{"compound": "AgGaTe2", "space_group": "I-42d", "method": "hybrid DFT (HSE06)", "a-axis lattice constant [Å]": 6.381, "c [Å]": 12.14, "ρ [g/cm3]": 5.817, "mean nearest-neighbor separation [Å]": 2.681, "mean Ag–neighbor distance (4 nearest neighbors) [Å]": 2.800, "experiment": "a = 6.301, c = 11.96 Å (chalcopyrite, 298 K), density 6.05 g/cm³ (chalcopyrite, X-ray)"}
{"compound": "rhombohedral BaCO3", "space_group": "#160", "system": "(0001) biaxial strain, ε = -0.5%", "method": "MACE-MPA-0+D3(BJ) (machine-learned potential)", "energy difference ΔE with respect to the unstrained lattice [meV atom⁻¹]": 0.262, "avg. in-plane stress (+ = tension) [GPa]": -0.543}